Computed values

triclinic CoCu4Pt2 (P1, No. 1); PBEsol; volume: 12.4 Å³/atom
In3Se4, Pb at the In position (6-fold site) in a sheet, 1/12 substitution; r²SCAN+rVV10; substitution energy: 0.24 eV
tetragonal GeIrMg (100) surface (P4/nmm, No. 129), d_slab = 12.2 Å; LDA (remark: doubtful: it includes the strain energy of another functional's geometry); surface energy: 1.51 J/m2
HfZrSSe3 (P-3m1), Bi substituting for Hf, 1 in 8; rVV10; substitution energy: 4.10 eV
L21 AlMn2Ti, Sn at the Al position, 1/8 substitution; PBEsol; lattice constant a: 5.902 Å; mean distance from the doped site to its 8 nearest neighbours: 2.610 Å; change in volume per atom: 1.150 %
Mg3Y3Zn2Al (P-62m); PET-OMat-S (machine-learned potential) (remark: doubtful: it relaxed to a cell whose proportions differ from the given one's by over 8%); elastic constant C44: 46.35 GPa; Poisson's ratio (Hill average): 0.303; longitudinal speed of sound in a polycrystal: 4.700 km/s; transverse speed of sound in a polycrystal: 2.497 km/s; elastic Debye temperature: 291.6 K
Rh3Al4 (R-3m), (0001) surface, 6.7 Å film; HSE12+SOC; work function: 4.25 eV
hexagonal Co2FeGa3Zr3 (P-62m, No. 189); MACE-MPA-0 (machine-learned potential); elastic constant C44: 77.22 GPa; highest zone-centre vibration of the computed cell: 209.5 cm⁻¹; energy of mixing from ZrCoGa and ZrFeGa in the P-62m structure: -3.276 meV/atom; Poisson's ratio (Hill average): 0.329; longitudinal speed of sound in a polycrystal: 5.170 km/s; transverse speed of sound in a polycrystal: 2.610 km/s
tetragonal GaLi2Se4Tl (I-4, No. 82), neutral Ga-on-Tl antisite, 64 atoms per supercell, pure elements as reference; PET-OMat-S (machine-learned potential); formation energy: -1.07 eV
hexagonal Nb3S4 (P63/m, No. 176), Ta at the Nb position, 1/12 substitution; r2SCAN; lattice constant a: 9.638 Å; lattice constant c: 3.385 Å; mean distance from the doped site to its 8 nearest neighbours: 2.613 Å; change in volume per atom: -0.075 %
orthorhombic AsGa3NSb (010) surface (Imm2, No. 44), d_slab = 5.9 Å; MS-PBEl (remark: doubtful: it includes the strain energy of another functional's geometry); surface energy: 0.41 J/m2
rhombohedral Ag2GaSc4Zn (R-3m, No. 166); MACE-MPA-0 (machine-learned potential); volume: 19.7 Å³/atom
tetragonal AgRuSc4 (P4/mmm, No. 123), neutral Sc vacancy (next to 4 Ag and 9 Sc), 24 atoms per supercell, pure elements as reference; optPBE-vdW (remark: doubtful: it includes the strain energy of another functional's geometry); formation energy: 1.25 eV
monoclinic Na2ScSe4Y (P2/m, No. 10), S at the Se position (next to 3 Na, 2 Sc and 1 Y), doped with 4.17% sulfur; PBEsol; computed widest gap near the Fermi level: 1.385 eV; computed gap between filled and empty levels: 1.385 eV
monoclinic C3NbTi5 (C2/m, No. 12), Ag at the Ti position (site 2 of 4), 1/20 substitution; r2SCAN; substitution energy: 3.32 eV
trigonal AsCuMg (P3m1, No. 156); LDA (remark: doubtful: the average over energy may be far from the value at the Fermi level itself, and can even change the other way); density of states within about 0.4 eV of the Fermi level: 0.156 states/eV per atom